DFT results

compound, space group, case, theory, surface energy [J m⁻²]
Ba2PrGaS5, "Ima2, orthorhombic", (110) surface plane, DFT (r2SCAN), 0.64
Sc4ZrN4, "I4/m, tetragonal", (001) surface plane, r2SCAN+rVV10, 1.59
Sc3C, P-3m1, (0001) surface, r2SCAN+rVV10, 1.26
CuTaO3, "C2/m, monoclinic", (110) surface plane, DFT (r2SCAN), 0.75
BiPd2Te3, "P2_1, monoclinic", (010) surface plane, DFT (r2SCAN), 0.37
Ti16C5N3, "Cm, monoclinic", (111) surface plane, DFT (r2SCAN), 2.27
ZrB12 (zirconium dodecaboride), "Fm-3m, cubic", (100) surface plane, r2SCAN+rVV10, 2.89
Sr6Al7O16, "I-43d, cubic", (310) surface plane, DFT (r2SCAN), 1.14
pyrochlore La2Hf2O7, Fd-3m, (110) surface, r2SCAN+rVV10, 1.63
ZrCu2Zn, Fm-3m, (111) surface, DFT (r2SCAN), 1.94
C6N16 (triazidoheptazine), "P6_3/m, hexagonal", (10-12) surface plane, DFT (r2SCAN), 0.05
Zr4CuGe, I422, (001) surface, DFT (r2SCAN), 1.83
Ti4WIr3, "I4/mmm, tetragonal", (104) surface plane, DFT (r2SCAN), 2.74
Mg3RuO6, "R-3, rhombohedral", (01-12) surface plane, DFT (r2SCAN), 1.15
Lu2FeAl3, R-3m, (20-25) surface, DFT (r2SCAN), 1.63
In3SbS6, "P2_1/m, monoclinic", (100) surface plane, r2SCAN+rVV10, 0.41